First-principles data

Formula, Symmetry, Theory, Remark, Mixing enthalpy with respect to P4/nmm BaFCl and P4/nmm SrFCl [meV atom⁻¹]
ordered Ba0.25Sr0.75FCl, "I4mm, #107", PBE+D3(BJ), doubtful: it includes the strain energy of another functional's geometry, 10.21
ordered Ba0.5Sr0.5FCl, "Imma, #74", PBE+SOC, doubtful: it includes the strain energy of another functional's geometry, 11.76